1. rhombohedral Au₂RhCa₄ (space group R3̄m, No. 166), 197Au nuclear gamma resonance (NGR) spectrum: r2SCAN electric quadrupole splitting at the gold nucleus -0.56 mm/s, Vzz(Au) -5.31 ×10²¹ V/m², Au quadrupolar asymmetry parameter ηQ 0.00
2. epitaxial BaTiO3 on Ge(001), with 0 added O atoms: r2SCAN with dielectric-dependent hybrid r2SCAN band edges (remark: this method failed its lab check) ΔEv (barrier for holes) 3.08 eV, CBM of the insulator above the VBM of the semiconductor 1.02 eV
3. Fe8Co2Zn (space group C2/m): r2SCAN+SOC anisotropy constant K 0.10 MJ/m³, magnetocrystalline anisotropy (MCA) 0.0084 meV per magnetic atom, magnetic anisotropy field HK 0.12 T, magnetic hardness parameter √(K/(μ₀M_s²)) 0.16, theoretical maximum energy product 198 kJ/m³
4. cubic V₄TaZr (space group F4̄3m, No. 216): r2SCAN elastic stiffness constant C44 17.6 GPa
5. tetragonal Au₂PtSc (space group I4/mmm, No. 139), 197Au nuclear gamma resonance (NGR) spectrum: r2SCAN electric quadrupole splitting at the gold nucleus -0.55 mm/s, Vzz(Au) -5.19 ×10²¹ V/m², Au quadrupolar asymmetry parameter ηQ 0.00
6. Ti2MoMn3 (space group P4/mmm): r2SCAN energy above the convex hull 93 meV per atom
7. Ba2CaTeO6 (space group Fm-3m), Ba on Ca's site: r2SCAN with HSE06 band edges (remark: further charges may be stable) ZPL of the conduction-band-to-defect transition (initial charge state +1) 4.52 eV, reorganisation energy λ for electron capture by a centre of charge +1 1.52 eV, average vibrational quantum for electron capture by a centre of charge +1 55 meV, HR factor S, lower limit (e⁻ capture, charge state +1) 27.8, classical ΔEb for nonradiative electron capture at charge +1 1.48 eV, photoluminescence peak energy for radiative recombination of a conduction-band electron with the defect in charge state +1 3.00 eV
8. β-Zr₂N₂S, hole-type charge carriers: HSE06+SOC maximum power factor divided by relaxation time at 900 K 13 ×10¹⁰ W/(m K² s)
9. tetragonal AuRhNb₂ (space group P4/mmm, No. 123): r2SCAN Vzz(Au) -23.1 ×10²¹ V/m², Au quadrupolar asymmetry parameter ηQ 0.00, Au quadrupolar coupling constant CQ (absolute value) 306 MHz, maximum gold nuclear quadrupole resonance (NQR) frequency 153 MHz
10. hexagonal Co₃FeZr₂ (space group P6₃/mmc, No. 194): r2SCAN+SOC anisotropy constant K 0.37 MJ/m³, magnetocrystalline anisotropy (MCA) 0.049 meV per magnetic atom
11. monoclinic U₂AgTl₂S₆ (space group C2/m, No. 12): r2SCAN+rVV10 U 5f electron count per atom (filled states) 2.8, barycentre of the filled part of the U 5f band referenced to the Fermi energy -1.38 eV, S 3p electron count per atom (filled states) 4.4, barycentre of the filled part of the S 3p band referenced to the Fermi energy -3.06 eV
12. rhombohedral K₂ZrB₂O₆ (space group R3̄m, No. 166), Al(Zr) center, in the growth that favours it most: r2SCAN with HSE06 band edges (remark: further charges may be stable) formation energy ΔEf with the Fermi level at the center of the bandgap 0.59 eV